First-principles data

1. WZrS$_{2}$Te$_{2}$ (No. 6): PBE+D3(BJ) D(E) averaged from about 0.4 eV below to about 0.4 eV above E$_{F}$ 0.320 states/eV per atom
2. Co2Pt3Si10 (I4/mmm): LAK D(E) averaged from about 0.4 eV below to about 0.4 eV above E$_{F}$ 0.158 states/eV per atom
3. filled skutterudite LaRu$_{4}$P$_{12}$: r2SCAN meta-GGA D(E) averaged from about 0.4 eV below to about 0.4 eV above E$_{F}$ 0.207 states/eV per atom
4. Hf$_{3}$NbO$_{8}$ (No. 115): r2SCAN meta-GGA (remark: doubtful) D(E) averaged from about 0.4 eV below to about 0.4 eV above E$_{F}$ 0.260 states/eV per atom